| Crystal | Symmetry | System | Method | Remark | W$_{sep}$(with Cu) − W$_{sep}$(pure) per Cu atom for rigid cleavage [eV] | Ideal cleavage strength (rigid separation, estimated at the opening where the r2SCAN stress peaks) [GPa] | Estimated change in peak cohesive stress (σ$_{max}$ − σ$_{max}$,pure)/σ$_{max}$,pure at the r2SCAN peak-traction opening [%] |
|---|---|---|---|---|---|---|---|
| Rh | Fm$\bar{3}$m | cleavage through a sheet of Cu on Rh sites in the (111) plane, 4.0 Cu per nm² or 1 per 4 primitive cells of the plane, neutral cell, cut between atomic planes 2.19 Å apart | RPBE on rescaled r2SCAN geometries | not checked against measurements; may be of another magnetic state | -0.32 | 27.6 | -7.3 |